First-principles data

crystal	space group	experimental value	theory	shear modulus [GPa]	elastic modulus (E) [GPa]	ν	density ρ [g/cc]	bulk modulus [GPa]	Ranganathan–Ostoja-Starzewski anisotropy index
Ba2TiVO6	I4/mmm, #139	-	r²SCAN+U	113	276	0.22	6.18	164	0.08
Cu2MgSn3S8	R-3m, #166	Cu2MgSn3S8 (cubic, Fd-3m): density 4.49 g/cm³ (powder, calculated from X-ray cell)	DFT-r2SCAN	37.2	95.3	0.28	4.46	70.8	0.70